Calculated properties

1. 4H-silicon carbide (space group P6₃mc, no. 186), Sc-on-Si substitution complexed with a F interstitial defect, 4H polytype, charge -1, spin 1/2, on the quasi-cubic site of Si, about C1 symmetry, nucleus: C with 3 Si at 1.81 to 1.92 Å and 1 Sc at 2.26 Å, with the most spin: HSE (remark: this charge is never the stable one) carbon-13 contact hyperfine coupling 60.5 MHz, ¹³C anisotropic hyperfine parameter b (A∥ = a + 2b) 56.8 MHz, net spin within the atom's Voronoi cell 0.605 electrons, spin-up minus spin-down s occupation in the atom's PAW sphere 0.019 electrons, l = 1 component of the spin population in the atom's PAW sphere 0.320 electrons
2. polar orthorhombic (Pca21) Hf0.75Zr0.25O2 with Sc on 6.25% of the cation sites and compensating vacancies on 1.56% of the O sites, stress-free, one quasi-random Hf23Zr7Sc2O63 cell, uniform polarization reversal with oxygen crossing the cation planes, through Pbcm: HSE06 on r2SCAN+rVV10 geometries (remark: not checked against measurements) ferroelectric switching barrier 186.4 meV per formula unit
3. F on O's site in amorphous In-Ga-Zn oxide (In:Ga:Zn = 1:4:1), at an O site originally bonded to Ga at 1.82 Å, Zn at 1.96 Å, In at 2.08 Å: HISS (remark: a learned potential made the glass; not checked against measurements; one site in one model) Fermi level, counted upwards from the conduction band minimum, at which the ion takes two electrons and parts into a neutral O vacancy and a distant ion (charge +1) -0.41 eV
4. amorphous In-Ga-Zn oxide (In:Ga:Zn = 3:1:1), In atom (bonded to 4 O and 1 H; to 5 O without the defect; 1.86 Å from the defect) at interstitial H (charge -1; as H on metal; nearest metals In at 1.8 Å, In at 1.9 Å, In at 3.1 Å, In at 3.3 Å and Ga at 3.4 Å): LAK on r2SCAN geometries (remark: such values missed their lab check, which had only other elements; a learned potential made the glass; usually not the lowest form at this charge) nuclear quadrupole interaction constant C_Q(¹¹⁵In) -202 MHz
5. silicon (100)-(2×1) with each dimer atom bonded to one hydrogen, after 6.8 per nm² of the hydrogen is replaced by chlorine, one impact of a neutral 25 eV Ar atom, along the normal, straight-in line passing 1.95 Å from Cl (z = +1.9 Å) and 1.23 Å from Si (z = −2.5 Å), z from the top, slab at 0 K, when the projectile feels its largest force: r2SCAN+rVV10 on r2SCAN geometries (remark: not checked against measurements; one trajectory, not a mean) potential energy relative to the slab at rest and the projectile at infinity 13.83 eV
6. amorphous In-Ga-Zn-O (In:Ga:Zn = 1:1:4), Zn atom (bonded to 5 O; 3.63 Å from the defect) at an O vacancy holding one H (charge +1; as H on metal; the missing O was bonded to 1 Ga and 2 Zn; nearest metals Ga at 1.8 Å, Zn at 2.1 Å, Zn at 2.8 Å, Zn at 3.2 Å and Zn at 3.3 Å): r²SCAN (remark: such values missed their lab check; a learned potential made the glass) C_Q(⁶⁷Zn) -20.5 MHz, quadrupolar asymmetry 0.83
7. α-cristobalite SiO2(101) with 4.9 single silanols per nm², reaction O-Ni(iPr-amd)* + H2O + H2O → O-Ni(OH)* + HiPr-amd + H2O (co-reactant's ligand exchange; following O-H* + Ni(iPr-amd)2 → O-Ni(iPr-amd)* + HiPr-amd; the grafted Ni is bonded to one O and one OH of the surface; iPr-amd = N,N'-diisopropylacetamidinato), 1.63 nm² cell: rev-vdW-DF2//r2SCAN+rVV10 (remark: not checked against measurements; the reference surface isn't in its lowest form; the reference surface relaxed to a lower form) co-adsorption energy of the two molecules in the initial state, with negative values meaning binding -1.64 eV, reaction energy ΔE, separated reactants → separated products 1.00 eV, energy of the adsorbed products relative to the separated reactants, before desorption -0.73 eV, total desorption energy of the two gaseous products 1.74 eV
8. Ge–Ge bond-breaking reaction of NH₄⁺/HF₂⁻ with GeH(OH)₂-GeH₃, a cluster model for germanium, in water, 1 M pre-complexed etchant, +3 explicit H2O, associative route: ωB97M-V/SMD//B3LYP-D4 (remark: this method missed its lab check; the change with temperature is unreliable; ωB97M-V's barriers for Ge and SiGe are far above those from measured etch rates) effective activation Gibbs energy at 80 °C (maximum rise above the lowest preceding minimum, reactants included) 143.4 kJ mol⁻¹, log10 of the Eyring rate constant per bond (s⁻¹) at 80 °C and 1 M preassociated etchant -8.3
9. ZrSiO4 (space group I41/amd), interstitial H, net spin 1 μB at charge 0 and 0 μB at charge -1, in a metastable form at charge 0: HISS (remark: one charge is never the lowest (negative U); this method missed its lab check) (−/0) defect level above the top of the valence band 4.07 eV, (−/0) defect level below the bottom of the conduction band 3.35 eV
10. amorphous In-Ga-Zn-O (In:Ga:Zn = 5:1:6), O atom (bonded to 3 In and 1 Zn; 2.70 Å from the defect) at an O vacancy with one H 2.5 Å away (charge -1; as H on metal; the missing O was bonded to 2 In and 2 Zn; the metals nearest to the vacant site are In at 1.6 Å, In at 1.9 Å, In at 2.5 Å, Zn at 2.5 Å and Zn at 2.8 Å): LAK on r2SCAN geometries (remark: such values missed their lab check; a learned potential made the glass; it may ionize in a larger cell; metals trap two of the electrons, and in HSE06 such forms are almost never as stable as charge +1; includes a lasting rearrangement of the glass) ¹⁷O quadrupole coupling C_Q (eQV_zz/h) 3.02 MHz
11. a regular Si-Si bond with added H and OH near the interface of SiO2 on Si0.5Ge0.5(001) strained to Si, 1.6 Å into the Si0.5Ge0.5 from interface 1: HISS (remark: one site in one model; one charge is only metastable; a lower structure may be missing; its depth differs with its charge; the same calculation in HSE06 missed its lab check) E_t − E_v (+2/0), Si₀.₅Ge₀.₅ -0.44 eV
12. ordered Ga₀.₅Al₀.₅Sb (space group P4̄m2, no. 115), Ta-on-Ga substitution, alloy with ordered site occupancies: r2SCAN+rVV10 with HSE06 band edges (remark: spin-orbit coupling matters here, and is left out; less sure for a partly filled d or f shell) (0/+) defect level above the top of the valence band 0.29 eV, (0/+) defect level below the bottom of the conduction band 0.80 eV
13. Zr(MeCp)2 adsorbed on Al-terminated D023-ZrAl3(110): rev-vdW-DF2 net atoms-in-molecules (AIM) charge of the adsorbate -0.06 e, work function change upon adsorption at one adsorbate per 2.45 nm² -0.42 eV, top harmonic vibrational frequency of the adsorbed species 3142 cm⁻¹
14. reaction NbHCp2* → NbCp2* + H* on Si-terminated NbSi2(10-12): harmonic transition-state theory on rev-vdW-DF2 (remark: this method missed its lab check on barriers; an adsorbate's ring lies on the surface, and has nearly left its metal; the surface itself rearranges; the barrier may be far too high, as the path may not begin at the reactant's lowest pose) log10 of the reverse reaction rate per site in s⁻¹ at unit coverages and 300 °C 5.2
15. reaction Ti(N(CH3)2)2Cl* → Ti(N(CH3)2)Cl* + N(CH3)2* on Si/Ti-terminated C54-TiSi2(131) (axes a < b < c): harmonic transition-state theory on RPBE//rev-vdW-DF2 200 °C forward rate constant, log10(k/s⁻¹) 2.2, 300 °C forward rate constant, log10(k/s⁻¹) 4.1, 400 °C forward rate constant, log10(k/s⁻¹) 5.5, log10 of the reverse reaction rate per site in s⁻¹ at unit coverages and 300 °C 1.4
16. diffusion of boron along the Σ3 (112)[11̄0] symmetrical tilt grain boundary in body-centered cubic tungsten: GGA-PBEsol (remark: the same calculation in r2SCAN missed its lab check) energy penalty for substitutional occupancy by B relative to its most stable state there 1.43 eV
17. hydrogen-doped In₂O₃ (Ia-3) containing 4.8×10²⁰ cm⁻³ of substitutional H_O (1.04% of that sublattice), periodic neutral impurities, r2SCAN lattice of the undoped host, spin-orbit coupling neglected: r²SCAN (remark: not checked against measurements) E_F − E_C 0.770 eV
18. silicon carbodiimide nitride (Si₂CN₄) (space group Aea2, no. 41), Sr-on-Si substitution: r²SCAN (remark: this charge state isn't settled) nearest-neighbour Sr–N distance, charge state -2 2.38 Å, Sr displacement from the ideal lattice site, charge state -2 1.18 Å
19. bare (101̄0) face of AlN, F atom (bonded to Al of the surface; one of 2 alike) of reacted XeF2 (split into Xe (on Al) and 2 × F (on Al)), coverage = 1.08/nm2: HSE06 ΔSCF on r2SCAN+rVV10 geometries (remark: not checked against measurements; other products may be lower) F 1s BE shift (reference: F attached to Xe in XeF₂ vapor) -2.15 eV
20. CF4 adsorbed on bare GaAs(110), coverage 0.74 per nm², intact: ωB97M-V//r2SCAN+rVV10 (remark: the same calculation in r2SCAN+rVV10 missed its lab check) E_ads (negative for stable adsorption) -0.24 eV
21. HI_ad → H_ad + I_ad on MoSi₂(112) (tetragonal, Si termination, preadsorbed O at 14.5 nm⁻²), A = 1.24 nm²: RPBE//rev-vdW-DF2 (remark: the surface itself rearranges; the layer rearranges into a lower form than its reference; the layer has a lower arrangement that the search missed; may include a further rebuilding of the surface) E_a,rev (from separately adsorbed products) 2.74 eV
22. β-ZrF₄(100) with one extra ZrF₄ unit, reaction ZrBr2* + F* + SiBr4(g) → ZrBr3* + SiFBr3(g) at the added Zr atom (originally bonded to 6 F), cell area 1.54 nm²: rev-vdW-DF2//r2SCAN+rVV10 (remark: not checked against measurements; a state may be metastable) reaction energy of the ligand's uptake -0.34 eV
23. initially clean InP(110) after adsorption of 12.2 O atoms per nm², cell area 1.47 nm²: HSE06//r2SCAN+rVV10 (remark: a rebuilt layer, which a real surface needn't reach; r2SCAN+rVV10 missed its lab check on level shifts) valence band maximum of the slab's upper half relative to vacuum -6.20 eV, conduction band edge of the slab's upper half on the absolute (vacuum) scale -4.20 eV
24. InGaZnO₄ (amorphous, low density, 5.24 g/cm³), O atom (neighbours Zn at 1.95 Å (which has 4 O), Zn at 1.96 Å (3 O), Zn at 2.05 Å (3 O), In at 2.13 Å (5 O); 3.35 Å from the defect) at an O vacancy (charge 0; the missing O was bonded to 1 In and 2 Zn; nearest metals Zn at 1.6 Å, In at 1.8 Å, Zn at 2.1 Å, Zn at 3.8 Å and In at 4.0 Å), 1 eV smearing, energy calibration from the experimental ZnO peak position: r2SCAN with half a core hole (remark: such values missed their lab check; a learned potential made the glass) onset energy of the oxygen K-edge NEXAFS spectrum at the 0.25 Mb level 531.45 eV, spectral centroid E_c of the oxygen K-edge absorption in the range 528 to 548 eV 538.86 eV, X-ray absorption peak energy E_p (O K edge, 1st of 4 peaks) 534.7 eV, position of the 2nd of 4 oxygen K-edge absorption peaks 538.3 eV, O K-edge absorption peak energy (3rd of 4 peaks) 539.7 eV, O K-edge XAS peak position (4th of 4 peaks) 544.3 eV
25. molybdenum phosphide (MoP) (space group P6̄m2, no. 187), vacancy-mediated migration of Ti, Mo-site substitutional–vacancy pair, vacancy also on the Mo site: PBEsol on r2SCAN geometries (remark: not checked against measurements; a structure wasn't relaxed in its final electronic state; a saddle isn't fully relaxed; activation energies built on it missed their lab check) E_m in the (001) plane 4.16 eV, upper bound on the migration barrier for three-dimensional diffusion 5.64 eV, energy of the highest solute–vacancy exchange transition state above the lowest-energy solute–vacancy pair 3.10 eV
26. clean (110) face of SnO₂ in the tetragonal rutile structure, etch step *Sn + *OH + HCl(g) → *Sn-Cl + H2O(g) (HCl turning OH into H2O; once the site has reacted with 1 HCl), in-plane cell area of 1.29 nm²: rev-vdW-DF2//r2SCAN+rVV10 (remark: not checked against measurements; a better way to the gas may need less; no saddle was found; sensitive to the slab's thickness) overall activation barrier including desorption (largest uphill energy difference from any state to a later one) 2.01 eV
27. extra Ag atom in organosilicate glass (SiCOH) with CH₂ as a quarter of its bridges, charge q = 0, average of all cells: PBEsol on r2SCAN geometries (remark: not checked against measurements; the glass is a bond-switching model) activation barrier for moving 10 Å from the ground-state site 0.22 eV
28. Sn:Hf₀.₅Zr₀.₅O₂ in the antipolar Pbca phase, 6.25 cation% Sn, film constrained in plane to the (001) net of the polar phase, biaxially strained by 0%, own lowest-energy orientation, alloy modeled by one Hf₁₅Zr₁₅Sn₂O₆₄ SQS: HSE06 on r2SCAN+rVV10 geometries (remark: not checked against measurements) highest occupied state relative to that of the polar Pca2_1 film (anion alignment) -0.12 eV, conduction band minimum relative to that of the polar Pca21 film (aligned at the anions) -0.07 eV
29. iridium monosilicide (IrSi) (space group Pnma, no. 62), solute Sb atoms, rich limits from the elemental reference phases or the onset of spontaneous vacancy formation, neglecting secondary compound phases: RPBE on r2SCAN geometries (remark: not checked against measurements) activation energy for interstitial diffusion at equilibrium under Ir-rich conditions, referenced to the most stable site 5.26 eV, activation energy for interstitial diffusion at equilibrium under Si-rich conditions, referenced to the most stable site 3.93 eV
30. O dangling bond (backed by one Al) with F in place of the O near the interface of amorphous Al₂O₃ on monolayer WSe₂, at a depth of 1.0 Å in amorphous Al₂O₃ from interface 2: HISS (remark: one site in one model; a nearby site is lower; a lower state of another sort isn't counted; includes a wider rearrangement of the stack; the defect moves or rebonds away from this site; not checked against measurements) passivation reaction energy (negative if exothermic) exchanging atoms with F2 molecules and O2 molecules (Fermi level at mid-gap of monolayer WSe2) -2.76 eV
31. isolated slab with 6 metal-atom layers built from bulk ferroelectric Pca21 ZrO₂ in the (001) orientation, polarization along c, 1×2 surface cell, positive and negative polar surfaces bearing 2 OH⁻ and 2 H⁺ respectively, Ca-doped (1 on Zr sites, with 1 O vacancy, per 53 Å² cell), dopants in the surface cation layer on the positive side: one-shot HSE06 on r2SCAN+rVV10 orbitals and geometries (remark: not checked against measurements; the doped film is only metastable) E_sol per Ca (rocksalt CaO → monoclinic ZrO₂) -0.604 eV per Ca
32. amorphous gallium-zinc oxide (5:1 Ga:Zn), O atom (bonded to 3 Ga and 1 Zn at 1.87 to 2.49 Å), quenched structure 8, no defects: LAK on r2SCAN geometries (remark: such values missed their lab check; a learned potential made the glass) ¹⁷O quadrupole coupling C_Q (eQV_zz/h) 3.82 MHz